1. Mg2Na3Rb2Sb6 in P4mm, no. 99: r2SCAN, from the optical spectrum plasma energy of the free electrons 5.18 eV
2. PdAu2Al6 in Immm: r2SCAN, from the optical spectrum plasma energy of the free electrons 7.73 eV
3. B7F6Y6 in C2/m, no. 12: r2SCAN+rVV10, from the optical spectrum plasma energy of the free electrons 1.99 eV
4. SrHg2 in P6/mmm: r2SCAN, from the optical spectrum plasma energy of the free electrons 4.63 eV
5. Cu4Li6P5 in I-4, no. 82, wavelength: 633, thickness: 10: PBEsol, from the optical spectrum plasma energy of the free electrons 4.08 eV
6. K3Cu4Se4 in C2/m, wavelength: 633, thickness: 10: r2SCAN, from the optical spectrum plasma energy of the free electrons 2.13 eV
7. BiCaI in P21/m, no. 11, wavelength: 633, thickness: 10: r2SCAN, from the optical spectrum plasma energy of the free electrons 1.75 eV
8. Se5Y6 in C2/m, no. 12: r2SCAN, from the optical spectrum plasma energy of the free electrons 2.62 eV
9. Pt6Si in P4/mmm, no. 123: r2SCAN, from the optical spectrum plasma energy of the free electrons 6.22 eV
10. Ni2Ge in Pnma: r2SCAN, from the optical spectrum plasma energy of the free electrons 4.19 eV
11. CaGe2Ni in Cmcm, no. 63: r2SCAN, from the optical spectrum plasma energy of the free electrons 4.90 eV
12. AlCd2Li2 in R-3m, no. 166: r2SCAN, from the optical spectrum plasma energy of the free electrons 6.21 eV
13. RbCd2Bi2 in I4/mmm: r2SCAN+rVV10, from the optical spectrum plasma energy of the free electrons 3.25 eV
14. S2SnTa in P63/mmc, no. 194: r2SCAN, from the optical spectrum plasma energy of the free electrons 4.34 eV
15. AsCTi3 in Cmcm, no. 63: r2SCAN, from the optical spectrum plasma energy of the free electrons 3.05 eV
16. CdPtSb in F-43m, no. 216: r2SCAN, from the optical spectrum plasma energy of the free electrons 6.14 eV
17. SnNbS2 in R-3m, wavelength: 633, thickness: 10: PBE, from the optical spectrum plasma energy of the free electrons 4.66 eV
18. BCaPt in P-6m2, no. 187: r2SCAN, from the optical spectrum plasma energy of the free electrons 6.73 eV
19. Cu15Li15Mg6Sb4 in R-3m, no. 166, wavelength: 555, thickness: 10: PBEsol, from the optical spectrum plasma energy of the free electrons 3.45 eV
20. C48CdCs6 in Cmmm, no. 65, wavelength: 633, thickness: 10: PBEsol, from the optical spectrum plasma energy of the free electrons 3.29 eV
21. hexagonal zirconium monophosphide in P63/mmc, no. 194: r2SCAN, from the optical spectrum plasma energy of the free electrons 3.25 eV
22. ThSn2 in Cmcm: r2SCAN+rVV10, from the optical spectrum plasma energy of the free electrons 3.10 eV
23. Y2Mo3Si4 in P21/c: r2SCAN, from the optical spectrum plasma energy of the free electrons 1.60 eV
24. Sb2Br9 in P-3m1: r2SCAN+rVV10, from the optical spectrum plasma energy of the free electrons 1.58 eV